compound & case & functional & remark & desorption energy of the gas-phase product [eV] \\
\hline
(10-10) face of α-quartz SiO2 carrying 7.6 vicinal silanol groups per nm² & etch step (*O)3Si(OH) + H2O(g) + H2O(g) → (*O)2Si(OH)2 + *OH + H2O(g) (H2O breaking the Si-O back bond, with a second H2O as the proton's relay), cell area 1.31 nm² & rev-vdW-DF2//r²SCAN+rVV10 & not checked against measurements; a better way to the gas may need less & 0.77 \\